When FeNi<sub>2</sub>ZnAl<sub>2</sub> (Pm, monoclinic) (+1% uniaxial strain along [001]) is calculated with PET-OMat-S (machine-learned potential), the E<sub>strain</sub> is 0.533 meV per atom and the longitudinal stress in uniaxial tension (+) or compression (−) is 1.446 GPa.

When ordered Hf<sub>0.5</sub>Zr<sub>0.5</sub>N (P4/nmm, tetragonal) (-3.6% biaxial strain in the (110) plane) is calculated with DFT (PBEsol), the a-axis lattice constant is 3.162 angstrom, the lattice constant c is 17.48 angstrom, the calculated density is 11.33 g/cm^3, the ⟨d<sub>NN</sub>⟩ is 2.167 angstrom, the minimum first-shell coordination distance d<sub>min</sub> of Zr is 2.178 angstrom and the longest Zr bond length in the first coordination shell is 2.293 angstrom.

We ran DFT (PBEsol) on HfCoB (P-62m, hexagonal) and found that its average volume per atom is 11 Å³ per atom.

We ran DFT (PBEsol) on HfZrS4 (P2/m) (-1% biaxial strain in the (100) plane) (remark: doubtful) and found that its average electron effective mass is 0.48 mₑ.

When ordered Cd<sub>0.5</sub>Hg<sub>0.5</sub>ClBr (P2<sub>1</sub>/m, monoclinic) is calculated with PBE+D3(BJ), the a-axis lattice constant is 6.841 angstrom, the unit-cell parameter b is 3.970 angstrom, the lattice constant c is 12.43 angstrom, the calculated density is 5.426 g/cm^3, the ⟨d<sub>NN</sub>⟩ is 2.718 angstrom and the β angle of the conventional unit cell is 99.63 °.

When VNbO<sub>5</sub> (Pm, monoclinic) (-0.8% biaxial strain in the (001) plane) is calculated with DFT (PBE), the theoretical minimum direct band gap is 1.396 eV.

When BaBF<sub>4</sub>I (F-43m, cubic) is calculated with DFT (PBE) (remark: doubtful), the reciprocal of the direction-averaged inverse hole effective mass is 4.320 mₑ.

We ran DFT (PBEsol) on RuCo (Pm-3m, cubic) and found that its average volume per atom is 12 Å³ per atom.

We ran PET-MAD-S 1.6 (machine-learned potential) on ZnI2O6 (P21) (+1.5% biaxial strain in the (001) plane, other dimensions held) and found that its E<sub>strain</sub> is 1.841 meV per atom and its mean biaxial stress (tension positive) is 1.280 GPa.

When ordered Mg<sub>2</sub>Sn<sub>0.5</sub>Si<sub>0.5</sub>O<sub>4</sub> (F-43m, cubic) (-2.4% biaxial strain in the (001) plane) is calculated with rigid-ion Morse (force field), the average volume per atom is 11 Å³ per atom.

We ran PBE+D3(BJ) on ordered Hf<sub>0.5</sub>Ti<sub>0.5</sub>I<sub>4</sub> (C2, monoclinic) and found that its enthalpy of formation is -1.1 eV per atom.

When ordered In<sub>0.5</sub>Ga<sub>0.5</sub>P<sub>0.5</sub>As<sub>0.5</sub> (P3m1, trigonal) is calculated with HSEsol, the theoretical electronic band gap is 0.4 eV.